Relaxed structures from a DFT study of Ti substituting for Ni at the coincidence interface of NiAl(110) with Si-terminated 3C-SiC(111)

They can include metastable forms and reference structures, such as a clean host or a free molecule. Learned potentials proposed many of the starting structures, and made any amorphous part.

A periodic cell (Al60C56Ni59Si56Ti, net moment 1.5 μB), relaxed in r2SCAN with the first 48 atoms held:
232
Lattice="0 8.0993 0 -14.3177 0 0 -0.8607 0.5559 22.5271" pbc="T T T"
Ni -14.124 4.299 0.047
Ni -2.781 4.528 0.047
Al -9.763 6.338 0.011
Al -7.002 6.496 0.005
Ni -11.021 0.296 0.065
Ni -5.818 0.423 0.099
Ni -11.247 4.211 0.06
Ni -5.642 4.622 0.052
Ni -8.423 0.362 0.175
Si -0.983 2.911 19.941
Si -4.018 3.498 19.939
Si -2.995 0.574 19.981
Si -6.059 1.154 20.046
Si -12.248 2.318 19.992
Si -7.07 4.089 19.998
Si -10.185 4.643 19.998
Si -13.252 5.197 19.985
Si -1.98 5.768 19.963
Si -5.034 6.35 19.972
Si -8.126 6.944 19.963
Si -11.228 7.547 19.997
Si -14.271 8.115 19.969
Si -9.154 1.729 20.083
C -5.705 2.917 20.533
C -12.92 6.954 20.512
C -13.958 1.771 20.632
C -2.678 2.324 20.575
C -11.867 4.051 20.627
C -14.94 4.632 20.563
C -3.672 5.217 20.558
C -6.752 5.821 20.614
C -9.829 6.373 20.64
C -1.64 7.537 20.566
C -7.776 0.564 20.729
C -10.888 1.192 20.685
C -8.787 3.513 20.653
C -4.682 8.102 20.661
Ni -14.864 0.825 22.399
Ni -3.714 1.017 22.411
Al -13.605 2.851 22.443
Al -10.721 2.905 22.385
Al -2.242 3.004 22.447
Ni -9.293 4.966 22.406
Al -13.447 6.874 22.447
Al -7.948 3.015 22.503
Al -5.167 3.062 22.468
Al -2.092 6.977 22.46
Al -5.022 7.127 22.519
Al -1.288 0.369 1.824
Al -12.685 0.321 1.892
Al -4.191 0.415 1.933
Ni -14.184 2.359 1.921
Ni -5.648 2.446 1.936
Ni -2.78 2.418 1.885
Ni -14.107 6.419 1.859
Ni -11.241 6.387 1.929
Ni -2.701 6.46 1.93
Ni -11.27 2.32 1.967
Ni -8.467 2.38 1.97
Al -12.708 4.366 1.985
Al -9.84 4.378 1.989
Al -7.046 4.433 1.994
Al -1.28 4.413 1.963
Al -4.18 4.452 1.99
Ni -8.418 6.445 2.025
Ni -5.601 6.495 2.023
Al -9.835 0.337 2.081
Al -7.036 0.392 2.106
Ni -14.173 0.363 3.825
Ni -2.72 0.335 3.865
Al -1.311 2.376 3.946
Al -1.254 6.422 3.937
Ni -5.574 0.336 4.02
Ni -11.304 0.365 3.977
Al -12.746 2.372 3.969
Al -9.862 2.379 4.034
Al -7.007 2.391 4.044
Al -4.158 2.379 3.994
Ni -14.164 4.388 4.017
Ni -11.296 4.378 3.998
Ni -8.446 4.403 4.015
Ni -5.59 4.424 3.998
Ni -2.721 4.41 3.983
Al -12.728 6.414 3.968
Al -9.884 6.412 4.04
Al -4.134 6.435 3.988
Ni -8.44 0.349 4.101
Al -7.02 6.423 4.057
Al -1.322 0.337 5.829
Al -12.731 0.345 5.884
Al -4.117 0.343 5.984
Al -9.898 0.351 6.048
Ni -14.198 2.356 6.033
Ni -11.319 2.376 6.024
Al -12.737 4.401 6.019
Al -4.167 4.375 5.998
Al -1.286 4.383 5.982
Ni -5.563 6.415 6.03
Ni -2.703 6.391 5.997
Al -6.982 0.347 6.06
Ni -8.433 2.346 6.08
Ni -5.557 2.342 6.081
Ni -2.717 2.38 6.063
Al -9.871 4.4 6.052
Al -7.012 4.382 6.054
Ni -14.17 6.414 6.052
Ni -11.324 6.428 6.067
Ni -8.457 6.441 6.076
Ni -5.493 0.295 8.029
Ni -2.641 0.265 7.968
Ti -14.214 0.373 8.02
Ni -11.389 0.409 8.017
Ni -8.443 0.357 8.029
Al -12.73 2.486 8.048
Ni -14.224 4.368 8.034
Ni -2.754 4.416 7.974
Al -4.118 6.4 8.022
Al -4.144 2.336 8.139
Al -9.88 2.386 8.08
Al -6.979 2.358 8.136
Al -1.43 2.439 8.14
Ni -11.3 4.411 8.093
Ni -8.437 4.396 8.105
Ni -5.559 4.382 8.072
Al -1.307 6.312 8.061
Al -12.704 6.363 8.118
Al -9.885 6.447 8.103
Al -6.99 6.413 8.065
Al -6.973 0.319 10.048
Al -4.109 0.303 10.036
Al -9.868 0.375 10.042
Al -4.125 4.355 10.028
Ni -5.456 6.399 10.03
Al -12.672 0.425 10.135
Al -1.39 0.395 10.147
Ni -8.526 2.3 10.113
Ni -11.436 2.433 10.064
Ni -14.303 2.454 10.057
Al -9.877 4.445 10.072
Al -7.005 4.422 10.062
Al -1.328 4.394 10.068
Al -12.787 4.456 10.055
Ni -2.642 6.333 10.078
Ni -8.388 6.523 10.072
Ni -11.293 6.568 10.196
Ni -5.55 2.252 10.271
Ni -14.124 6.586 10.253
Ni -2.802 2.321 10.889
Si -12.183 2.29 12.332
Si -5.129 6.34 12.337
Si -6.084 1.166 12.432
Si -9.133 1.733 12.389
Si -0.932 2.864 12.376
Si -13.293 5.237 12.442
Si -2.068 5.789 12.353
Si -8.164 6.891 12.381
Si -11.203 7.443 12.433
Si -3.025 0.551 12.501
Si -4.102 3.443 12.507
Si -7.15 4.027 12.501
Si -10.201 4.627 12.495
Si -14.264 7.991 12.456
C -7.787 0.553 13.047
C -10.841 1.123 13.037
C -13.905 1.684 13.005
C -0.676 4.623 13.03
C -3.748 5.202 13.044
C -4.734 8.077 13.047
C -2.674 2.31 13.066
C -5.779 2.88 13.131
C -8.84 3.452 13.12
C -11.919 4.037 13.057
C -6.791 5.778 13.09
C -9.837 6.351 13.13
C -12.893 6.921 13.145
C -1.668 7.494 13.083
Si -10.855 1.14 14.943
Si -13.925 1.712 14.927
Si -0.656 4.617 14.932
Si -3.726 5.2 14.943
Si -7.795 0.563 14.952
Si -2.685 2.308 14.966
Si -5.768 2.878 15.009
Si -8.829 3.454 14.997
Si -11.9 4.035 14.957
Si -6.782 5.779 14.965
Si -9.837 6.356 14.993
Si -12.901 6.925 15.002
Si -1.663 7.501 14.97
Si -4.735 8.081 14.951
C -12.558 0.577 15.581
C -1.317 1.152 15.555
C -4.386 1.724 15.58
C -7.464 2.298 15.62
C -10.532 2.88 15.599
C -13.604 3.458 15.553
C -2.35 4.052 15.554
C -5.415 4.629 15.588
C -8.474 5.201 15.607
C -11.537 5.771 15.606
C -14.613 6.352 15.579
C -3.368 6.936 15.57
C -6.429 7.52 15.584
C -9.492 8.104 15.599
Si -1.321 1.157 17.45
Si -2.342 4.057 17.443
Si -12.567 0.581 17.471
Si -4.387 1.729 17.477
Si -7.454 2.305 17.516
Si -10.523 2.886 17.499
Si -13.597 3.471 17.45
Si -5.406 4.631 17.471
Si -8.47 5.2 17.485
Si -11.541 5.775 17.488
Si -14.609 6.359 17.469
Si -3.359 6.942 17.462
Si -6.423 7.526 17.473
Si -9.496 8.11 17.487
C -3.019 0.584 18.083
C -6.087 1.15 18.129
C -12.233 2.32 18.104
C -0.98 2.9 18.056
C -4.032 3.479 18.054
C -7.104 4.059 18.105
C -10.168 4.629 18.112
C -13.24 5.2 18.08
C -1.991 5.795 18.066
C -5.059 6.379 18.085
C -8.128 6.955 18.095
C -11.19 7.531 18.105
C -14.272 8.118 18.073
C -9.156 1.738 18.164

A slab (Al60C56Ni59Si56Ti, net moment 1.9 μB), relaxed in r2SCAN with the first 48 atoms held:
232
Lattice="0 8.0993 0 -14.3177 0 0 0 0 33.24" pbc="T T F"
Si -14.271 0.016 14.029
Si -2.995 0.574 14.04
Si -0.983 2.911 14
Si -4.018 3.498 13.998
Si -13.252 5.197 14.044
Si -1.98 5.768 14.022
Si -5.034 6.35 14.031
Si -8.126 6.944 14.022
Si -6.059 1.154 14.105
Si -9.154 1.729 14.142
Si -12.248 2.318 14.051
Si -7.07 4.089 14.058
Si -10.185 4.643 14.057
Si -11.228 7.547 14.056
C -2.678 2.324 14.635
C -5.705 2.917 14.592
C -0.622 4.632 14.622
C -3.672 5.217 14.618
C -12.92 6.954 14.571
C -1.64 7.537 14.625
C -4.682 0.003 14.721
C -10.888 1.192 14.744
C -13.958 1.771 14.692
C -8.787 3.513 14.713
C -11.867 4.051 14.686
C -6.752 5.821 14.674
C -9.829 6.373 14.699
C -7.776 0.564 14.789
Al -10.721 2.905 16.445
Ni -0.546 0.825 16.458
Ni -3.714 1.017 16.47
Al -13.605 2.851 16.503
Al -2.242 3.004 16.506
Al -5.167 3.062 16.527
Ni -9.293 4.966 16.465
Al -13.447 6.874 16.506
Al -2.092 6.977 16.52
Al -7.948 3.015 16.563
Ni -12.108 4.766 16.646
Ni -0.666 4.854 16.634
Ni -3.642 5.084 16.633
Ni -6.503 5.178 16.638
Al -10.624 6.894 16.598
Al -7.863 7.052 16.592
Al -5.022 7.127 16.579
Ni -11.882 0.852 16.651
Ni -6.678 0.978 16.685
Ni -9.283 0.918 16.761
Ti -2.678 2.317 4.763
Si -3.045 0.531 6.467
Si -6.098 1.137 6.521
Si -9.177 1.707 6.525
Si -12.244 2.28 6.526
Si -0.985 2.858 6.458
Si -4.08 3.443 6.476
Si -7.138 4.012 6.531
Si -10.193 4.6 6.529
Si -13.269 5.172 6.524
Si -2.017 5.722 6.506
Si -5.086 6.331 6.521
Si -8.151 6.918 6.519
Si -11.217 7.491 6.518
Si -14.302 8.076 6.504
C -7.802 0.562 7.115
C -10.873 1.134 7.125
C -13.939 1.711 7.116
C -2.703 2.282 7.134
C -5.772 2.875 7.13
C -8.834 3.447 7.135
C -11.893 4.027 7.119
C -0.639 4.596 7.116
C -3.723 5.182 7.111
C -6.789 5.76 7.112
C -9.848 6.346 7.123
C -12.922 6.924 7.098
C -1.675 7.476 7.091
C -4.745 8.07 7.109
Si -7.8 0.567 9.026
Si -10.87 1.141 9.028
Si -13.941 1.716 9.011
Si -2.692 2.297 8.989
Si -5.761 2.876 9.027
Si -8.825 3.453 9.039
Si -11.89 4.032 9.026
Si -0.64 4.609 9.009
Si -3.713 5.19 9.008
Si -6.78 5.771 9.019
Si -9.845 6.352 9.027
Si -12.916 6.927 9.011
Si -1.669 7.498 8.998
Si -4.735 8.083 9.009
C -12.569 0.569 9.635
C -1.327 1.144 9.613
C -4.394 1.724 9.63
C -13.59 3.457 9.628
C -2.342 4.04 9.612
C -5.414 4.623 9.63
C -8.48 5.201 9.642
C -11.544 5.78 9.636
C -0.294 6.355 9.622
C -3.368 6.934 9.62
C -6.436 7.513 9.634
C -9.499 8.097 9.648
C -7.46 2.304 9.662
C -10.524 2.88 9.659
Si -9.499 0.006 11.546
Si -12.574 0.574 11.53
Si -1.328 1.153 11.505
Si -4.39 1.73 11.527
Si -13.593 3.47 11.518
Si -2.339 4.053 11.498
Si -5.405 4.628 11.523
Si -8.473 5.2 11.537
Si -11.545 5.78 11.536
Si -0.29 6.362 11.52
Si -3.357 6.943 11.516
Si -6.424 7.523 11.53
Si -7.451 2.307 11.568
Si -10.52 2.886 11.561
C -14.275 0.018 12.132
C -3.024 0.584 12.14
C -0.978 2.896 12.114
C -4.033 3.479 12.109
C -13.238 5.202 12.134
C -1.989 5.793 12.119
C -5.059 6.377 12.137
C -8.13 6.953 12.149
C -6.089 1.149 12.182
C -9.154 1.736 12.216
C -12.23 2.315 12.161
C -7.106 4.06 12.156
C -10.17 4.632 12.162
C -11.192 7.53 12.16
Al -2.143 0.928 18.434
Ni -0.654 6.974 18.448
Al -13.559 0.883 18.499
Al -5.037 0.974 18.537
Ni -0.733 2.917 18.521
Ni -6.499 3.005 18.525
Ni -3.635 2.977 18.482
Al -2.147 4.974 18.55
Ni -12.107 6.943 18.514
Ni -3.558 7.026 18.525
Ni -12.141 2.878 18.554
Ni -9.327 2.939 18.552
Al -13.573 4.924 18.567
Al -10.7 4.936 18.57
Al -7.898 4.995 18.581
Al -5.032 5.016 18.582
Ni -9.274 7.006 18.614
Ni -6.45 7.057 18.613
Al -10.706 0.899 18.676
Al -7.891 0.951 18.698
Ni -3.56 0.909 20.508
Ni -0.723 0.935 20.487
Al -2.121 7.005 20.544
Ni -12.187 0.935 20.599
Ni -6.413 0.912 20.623
Al -13.615 2.938 20.573
Al -10.736 2.948 20.605
Al -4.999 2.949 20.59
Al -2.163 2.94 20.567
Al -7.863 2.957 20.617
Ni -12.173 4.962 20.572
Ni -9.303 4.974 20.583
Ni -6.429 4.98 20.589
Ni -3.564 4.977 20.593
Ni -0.719 4.966 20.574
Al -13.596 6.996 20.553
Al -10.742 6.987 20.614
Al -7.865 6.995 20.641
Al -4.987 7.005 20.595
Ni -9.303 0.92 20.69
Al -13.626 0.925 22.579
Al -10.76 0.923 22.631
Al -7.849 0.926 22.639
Al -4.974 0.925 22.607
Al -2.139 0.924 22.567
Ni -12.182 2.949 22.621
Ni -9.311 2.936 22.628
Ni -0.736 2.953 22.645
Al -13.602 4.973 22.591
Al -10.741 4.975 22.603
Al -7.868 4.967 22.609
Al -4.998 4.967 22.616
Al -2.137 4.972 22.608
Ni -12.188 7.008 22.622
Ni -6.42 6.994 22.646
Ni -3.557 6.99 22.62
Ni -0.712 6.992 22.595
Ni -6.398 2.939 22.654
Ni -3.559 2.956 22.683
Ni -9.308 7.009 22.654
Ni -12.188 0.922 24.623
Ni -9.309 0.919 24.631
Ni -6.423 0.937 24.625
Ni -3.554 0.902 24.61
Ni -0.715 0.942 24.596
Al -13.585 2.947 24.62
Al -10.741 2.949 24.629
Al -7.886 2.949 24.622
Ni -0.704 4.95 24.615
Ni -12.174 4.97 24.612
Ni -9.309 4.977 24.61
Ni -6.436 4.962 24.613
Ni -3.564 4.996 24.627
Al -13.609 6.995 24.625
Al -10.748 6.995 24.64
Al -7.865 6.996 24.648
Al -5.001 6.999 24.649
Al -2.121 6.996 24.633
Al -2.175 2.948 24.749
Al -4.96 2.949 24.751
Ni -9.329 2.944 26.546
Ni -6.539 2.95 26.541
Ni -0.605 2.948 26.545
Ni -12.171 6.997 26.548
Ni -9.316 7 26.55
Ni -0.665 6.993 26.548
Ni -12.145 2.943 26.551
Ni -6.471 7.002 26.557
Ni -3.559 6.996 26.573
Al -10.742 0.918 26.747
Al -5.034 0.91 26.69
Al -2.093 0.909 26.689
Al -10.736 4.975 26.741
Al -5.047 4.987 26.689
Al -2.095 4.984 26.688
Al -13.584 0.919 26.761
Al -7.888 0.921 26.756
Al -13.572 4.973 26.756
Al -7.895 4.975 26.751

A slab (Al60C56Ni59Si56Ti, net moment 3.5 μB), relaxed in r2SCAN with the first 48 atoms held:
232
Lattice="0 8.0993 0 -14.3177 0 0 0 0 33.24" pbc="T T F"
Si -14.271 0.016 14.029
Si -2.995 0.574 14.04
Si -0.983 2.911 14
Si -4.018 3.498 13.998
Si -13.252 5.197 14.044
Si -1.98 5.768 14.022
Si -5.034 6.35 14.031
Si -8.126 6.944 14.022
Si -6.059 1.154 14.105
Si -9.154 1.729 14.142
Si -12.248 2.318 14.051
Si -7.07 4.089 14.058
Si -10.185 4.643 14.057
Si -11.228 7.547 14.056
C -2.678 2.324 14.635
C -5.705 2.917 14.592
C -0.622 4.632 14.622
C -3.672 5.217 14.618
C -12.92 6.954 14.571
C -1.64 7.537 14.625
C -4.682 0.003 14.721
C -10.888 1.192 14.744
C -13.958 1.771 14.692
C -8.787 3.513 14.713
C -11.867 4.051 14.686
C -6.752 5.821 14.674
C -9.829 6.373 14.699
C -7.776 0.564 14.789
Al -10.721 2.905 16.445
Ni -0.546 0.825 16.458
Ni -3.714 1.017 16.47
Al -13.605 2.851 16.503
Al -2.242 3.004 16.506
Al -5.167 3.062 16.527
Ni -9.293 4.966 16.465
Al -13.447 6.874 16.506
Al -2.092 6.977 16.52
Al -7.948 3.015 16.563
Ni -12.108 4.766 16.646
Ni -0.666 4.854 16.634
Ni -3.642 5.084 16.633
Ni -6.503 5.178 16.638
Al -10.624 6.894 16.598
Al -7.863 7.052 16.592
Al -5.022 7.127 16.579
Ni -11.882 0.852 16.651
Ni -6.678 0.978 16.685
Ni -9.283 0.918 16.761
Si -3.042 0.544 6.502
Si -6.114 1.131 6.515
Si -9.178 1.706 6.527
Si -12.237 2.282 6.518
Si -0.994 2.859 6.505
Si -4.072 3.437 6.508
Si -7.138 4.016 6.524
Si -10.189 4.599 6.529
Si -13.256 5.172 6.512
Si -2.015 5.748 6.5
Si -5.09 6.333 6.505
Si -8.151 6.919 6.52
Si -11.214 7.49 6.52
Si -14.284 8.065 6.506
C -7.808 0.56 7.126
C -10.874 1.133 7.127
C -13.941 1.711 7.104
C -2.697 2.289 7.098
C -5.767 2.871 7.121
C -8.83 3.446 7.137
C -11.888 4.026 7.122
C -0.642 4.604 7.099
C -3.718 5.184 7.096
C -6.787 5.763 7.113
C -9.846 6.345 7.125
C -12.914 6.919 7.111
C -1.67 7.493 7.096
C -4.743 8.077 7.102
Si -7.803 0.567 9.029
Si -10.869 1.142 9.028
Si -13.94 1.717 9.008
Si -2.695 2.296 9.002
Si -5.763 2.877 9.024
Si -8.824 3.453 9.039
Si -11.887 4.032 9.026
Si -0.64 4.612 9.001
Si -3.713 5.192 9
Si -6.781 5.771 9.016
Si -9.844 6.352 9.028
Si -12.912 6.925 9.014
Si -1.666 7.501 9.001
Si -4.737 8.083 9.007
C -12.57 0.569 9.635
C -1.327 1.146 9.613
C -4.396 1.723 9.628
C -13.591 3.458 9.622
C -2.342 4.042 9.605
C -5.413 4.624 9.626
C -8.478 5.201 9.643
C -11.542 5.779 9.639
C -0.294 6.355 9.62
C -3.368 6.934 9.616
C -6.435 7.514 9.634
C -7.46 2.304 9.662
C -10.523 2.88 9.66
C -9.501 8.096 9.651
Si -9.499 0.006 11.547
Si -12.574 0.575 11.53
Si -1.327 1.154 11.507
Si -4.392 1.73 11.529
Si -13.593 3.471 11.516
Si -2.34 4.053 11.497
Si -5.405 4.628 11.521
Si -8.472 5.2 11.537
Si -11.544 5.78 11.538
Si -0.29 6.361 11.52
Si -3.358 6.942 11.515
Si -6.424 7.523 11.53
Si -7.451 2.308 11.568
Si -10.519 2.886 11.562
C -14.276 0.018 12.13
C -3.024 0.584 12.138
C -0.979 2.897 12.112
C -4.033 3.479 12.107
C -13.239 5.202 12.133
C -1.99 5.793 12.117
C -5.059 6.376 12.136
C -8.129 6.953 12.148
C -6.089 1.149 12.181
C -9.153 1.736 12.216
C -12.23 2.316 12.159
C -7.105 4.06 12.155
C -10.169 4.632 12.163
C -11.192 7.531 12.16
Al -2.144 0.926 18.436
Ni -0.657 6.974 18.448
Al -13.561 0.882 18.5
Al -5.037 0.972 18.538
Ni -0.734 2.916 18.518
Ni -6.498 3.004 18.522
Ni -3.636 2.975 18.476
Ni -12.109 6.941 18.509
Ni -3.559 7.023 18.532
Ni -12.141 2.877 18.558
Ni -9.325 2.937 18.556
Al -13.576 4.922 18.567
Al -10.699 4.934 18.568
Al -7.896 4.993 18.582
Al -5.032 5.015 18.584
Al -2.147 4.974 18.551
Ni -9.271 7.005 18.608
Ni -6.446 7.056 18.614
Al -10.705 0.899 18.673
Al -7.887 0.95 18.698
Ni -3.561 0.916 20.512
Ni -0.728 0.929 20.493
Al -13.601 6.992 20.549
Ni -12.189 0.932 20.595
Ni -6.407 0.905 20.63
Al -13.616 2.935 20.573
Al -10.737 2.945 20.611
Al -5.008 2.947 20.582
Al -2.156 2.937 20.559
Al -7.862 2.954 20.616
Ni -12.173 4.958 20.566
Ni -9.302 4.97 20.58
Ni -6.423 4.98 20.595
Ni -3.565 4.968 20.594
Ni -0.727 4.966 20.58
Al -10.742 6.983 20.598
Al -7.861 6.992 20.638
Al -4.978 7.002 20.607
Al -2.132 7.002 20.557
Ni -9.302 0.919 20.685
Al -13.625 0.92 22.576
Al -10.76 0.923 22.623
Al -7.851 0.921 22.635
Al -4.969 0.918 22.626
Al -2.147 0.917 22.587
Ni -12.194 2.943 22.633
Ni -9.301 2.93 22.638
Ni -3.561 2.946 22.62
Ni -0.727 2.948 22.646
Al -13.602 4.968 22.587
Al -10.742 4.965 22.596
Al -7.87 4.96 22.606
Al -4.99 4.962 22.635
Al -2.147 4.967 22.625
Ni -12.178 7.003 22.593
Ni -9.32 7.003 22.627
Ni -6.414 6.987 22.644
Ni -0.72 6.986 22.591
Ni -6.409 2.933 22.652
Ni -3.56 6.983 22.666
Ni -12.181 0.927 24.615
Ni -9.315 0.923 24.624
Ni -6.446 0.914 24.628
Ni -0.693 0.919 24.597
Al -10.742 2.943 24.628
Ni -12.169 4.953 24.605
Ni -9.316 4.959 24.602
Ni -6.458 4.972 24.615
Ni -0.684 4.961 24.615
Al -13.574 6.99 24.584
Al -10.748 6.989 24.622
Al -7.902 6.989 24.606
Ni -3.56 0.918 24.689
Al -13.608 2.941 24.662
Al -7.863 2.943 24.662
Al -4.987 2.942 24.678
Al -2.152 2.94 24.674
Ni -3.564 4.964 24.706
Al -5.013 6.991 24.67
Al -2.115 6.99 24.654
Ni -12.154 6.991 26.537
Ni -9.332 6.995 26.541
Ni -6.595 6.996 26.531
Ni -0.548 6.992 26.52
Ni -12.141 2.938 26.556
Ni -9.334 2.939 26.551
Ni -6.398 2.943 26.604
Ni -0.751 2.944 26.609
Ni -3.561 6.987 26.586
Al -2.016 0.79 26.743
Al -10.743 0.911 26.746
Al -13.55 4.942 26.749
Al -7.919 4.943 26.742
Al -10.737 4.972 26.74
Al -2.01 5.097 26.749
Al -5.118 0.789 26.753
Al -13.561 0.943 26.751
Al -7.913 0.943 26.751
Al -5.134 5.097 26.75
Ti -3.571 2.949 27.061

A slab (Al60C56Ni59Si56Ti, net moment 9.7 μB), relaxed in r2SCAN with the first 48 atoms held:
232
Lattice="0 8.0993 0 -14.3177 0 0 0 0 33.24" pbc="T T F"
Si -14.271 0.016 14.029
Si -2.995 0.574 14.04
Si -0.983 2.911 14
Si -4.018 3.498 13.998
Si -13.252 5.197 14.044
Si -1.98 5.768 14.022
Si -5.034 6.35 14.031
Si -8.126 6.944 14.022
Si -6.059 1.154 14.105
Si -9.154 1.729 14.142
Si -12.248 2.318 14.051
Si -7.07 4.089 14.058
Si -10.185 4.643 14.057
Si -11.228 7.547 14.056
C -2.678 2.324 14.635
C -5.705 2.917 14.592
C -0.622 4.632 14.622
C -3.672 5.217 14.618
C -12.92 6.954 14.571
C -1.64 7.537 14.625
C -4.682 0.003 14.721
C -10.888 1.192 14.744
C -13.958 1.771 14.692
C -8.787 3.513 14.713
C -11.867 4.051 14.686
C -6.752 5.821 14.674
C -9.829 6.373 14.699
C -7.776 0.564 14.789
Al -10.721 2.905 16.445
Ni -0.546 0.825 16.458
Ni -3.714 1.017 16.47
Al -13.605 2.851 16.503
Al -2.242 3.004 16.506
Al -5.167 3.062 16.527
Ni -9.293 4.966 16.465
Al -13.447 6.874 16.506
Al -2.092 6.977 16.52
Al -7.948 3.015 16.563
Ni -12.108 4.766 16.646
Ni -0.666 4.854 16.634
Ni -3.642 5.084 16.633
Ni -6.503 5.178 16.638
Al -10.624 6.894 16.598
Al -7.863 7.052 16.592
Al -5.022 7.127 16.579
Ni -11.882 0.852 16.651
Ni -6.678 0.978 16.685
Ni -9.283 0.918 16.761
Ti -2.677 2.322 4.757
Si -3.046 0.533 6.467
Si -6.101 1.133 6.518
Si -9.175 1.709 6.525
Si -12.241 2.281 6.526
Si -0.985 2.859 6.458
Si -4.081 3.441 6.474
Si -7.138 4.015 6.529
Si -10.196 4.599 6.529
Si -13.264 5.174 6.524
Si -2.018 5.722 6.501
Si -5.089 6.332 6.517
Si -8.154 6.916 6.52
Si -11.217 7.494 6.52
Si -14.299 8.077 6.504
C -7.804 0.56 7.118
C -10.871 1.136 7.126
C -13.938 1.712 7.115
C -2.702 2.283 7.134
C -5.774 2.873 7.128
C -8.834 3.449 7.136
C -11.893 4.026 7.124
C -0.638 4.597 7.113
C -3.725 5.182 7.108
C -6.79 5.762 7.114
C -9.851 6.345 7.124
C -12.922 6.924 7.102
C -1.675 7.477 7.088
C -4.745 8.071 7.109
Si -7.8 0.567 9.028
Si -10.87 1.142 9.03
Si -13.942 1.717 9.01
Si -2.693 2.298 8.988
Si -5.761 2.876 9.025
Si -8.825 3.453 9.04
Si -11.891 4.032 9.03
Si -0.64 4.609 9.007
Si -3.713 5.19 9.005
Si -6.78 5.771 9.02
Si -9.846 6.352 9.029
Si -12.917 6.927 9.014
Si -1.669 7.499 8.995
Si -4.734 8.084 9.008
C -12.569 0.569 9.636
C -1.327 1.144 9.612
C -4.394 1.724 9.63
C -13.591 3.457 9.628
C -2.342 4.041 9.611
C -5.415 4.623 9.629
C -8.48 5.202 9.643
C -11.544 5.779 9.638
C -0.295 6.355 9.621
C -3.368 6.933 9.619
C -6.435 7.514 9.634
C -9.5 8.097 9.648
C -7.461 2.303 9.662
C -10.523 2.881 9.66
Si -9.499 0.006 11.547
Si -12.574 0.574 11.53
Si -1.328 1.153 11.504
Si -4.39 1.73 11.527
Si -13.594 3.47 11.518
Si -2.339 4.053 11.497
Si -5.405 4.628 11.522
Si -8.472 5.2 11.537
Si -11.545 5.78 11.538
Si -0.29 6.362 11.52
Si -3.357 6.943 11.515
Si -6.424 7.523 11.53
Si -7.451 2.307 11.568
Si -10.519 2.886 11.562
C -14.276 0.018 12.132
C -3.024 0.584 12.14
C -0.979 2.896 12.114
C -4.033 3.479 12.108
C -13.239 5.202 12.134
C -1.989 5.793 12.119
C -5.059 6.377 12.137
C -8.129 6.953 12.148
C -6.089 1.149 12.181
C -9.153 1.736 12.216
C -12.23 2.315 12.16
C -7.106 4.06 12.155
C -10.17 4.632 12.162
C -11.192 7.53 12.16
Al -2.143 0.928 18.434
Ni -0.654 6.974 18.448
Al -13.559 0.883 18.499
Al -5.037 0.974 18.537
Ni -0.733 2.917 18.521
Ni -6.499 3.005 18.524
Ni -3.635 2.976 18.482
Al -2.147 4.974 18.55
Ni -12.107 6.943 18.514
Ni -3.558 7.026 18.525
Ni -12.141 2.878 18.554
Ni -9.327 2.939 18.552
Al -13.573 4.923 18.567
Al -10.7 4.936 18.57
Al -7.898 4.995 18.581
Al -5.032 5.015 18.582
Ni -9.274 7.006 18.613
Ni -6.45 7.057 18.613
Al -10.706 0.899 18.675
Al -7.891 0.951 18.698
Ni -3.56 0.908 20.508
Ni -0.723 0.934 20.487
Al -2.121 7.004 20.544
Ni -12.187 0.934 20.599
Ni -6.413 0.911 20.623
Al -13.615 2.937 20.573
Al -10.736 2.948 20.604
Al -4.999 2.949 20.59
Al -2.163 2.939 20.567
Al -7.863 2.957 20.617
Ni -12.173 4.961 20.572
Ni -9.303 4.974 20.583
Ni -6.429 4.979 20.589
Ni -3.564 4.976 20.593
Ni -0.719 4.965 20.574
Al -13.596 6.995 20.552
Al -10.742 6.986 20.614
Al -7.865 6.995 20.641
Al -4.987 7.004 20.595
Ni -9.303 0.92 20.69
Al -13.626 0.924 22.579
Al -10.76 0.922 22.631
Al -7.849 0.925 22.639
Al -4.974 0.924 22.607
Al -2.139 0.923 22.567
Ni -12.182 2.948 22.621
Ni -9.311 2.935 22.628
Ni -0.736 2.952 22.645
Al -13.602 4.972 22.591
Al -10.741 4.974 22.603
Al -7.868 4.966 22.609
Al -4.998 4.966 22.616
Al -2.137 4.971 22.607
Ni -12.188 7.007 22.622
Ni -6.42 6.993 22.646
Ni -3.557 6.989 22.62
Ni -0.712 6.991 22.594
Ni -6.398 2.938 22.653
Ni -3.559 2.955 22.683
Ni -9.308 7.008 22.654
Ni -12.188 0.921 24.623
Ni -9.309 0.918 24.631
Ni -6.423 0.936 24.625
Ni -3.554 0.901 24.61
Ni -0.714 0.941 24.595
Al -13.585 2.946 24.62
Al -10.741 2.948 24.629
Al -7.886 2.948 24.622
Ni -0.704 4.949 24.614
Ni -12.174 4.969 24.612
Ni -9.309 4.975 24.61
Ni -6.436 4.961 24.613
Ni -3.564 4.995 24.627
Al -13.608 6.994 24.625
Al -10.748 6.994 24.64
Al -7.864 6.995 24.648
Al -5.001 6.998 24.648
Al -2.121 6.995 24.633
Al -2.175 2.947 24.749
Al -4.96 2.948 24.75
Ni -9.329 2.943 26.546
Ni -6.539 2.948 26.54
Ni -0.605 2.947 26.545
Ni -12.171 6.996 26.548
Ni -9.316 6.999 26.549
Ni -0.665 6.992 26.547
Ni -12.145 2.942 26.55
Ni -6.47 7 26.557
Ni -3.559 6.995 26.573
Al -10.741 0.917 26.747
Al -5.034 0.909 26.69
Al -2.092 0.908 26.689
Al -10.736 4.974 26.741
Al -5.047 4.985 26.689
Al -2.095 4.983 26.688
Al -13.584 0.918 26.761
Al -7.888 0.92 26.756
Al -13.572 4.972 26.756
Al -7.895 4.974 26.751
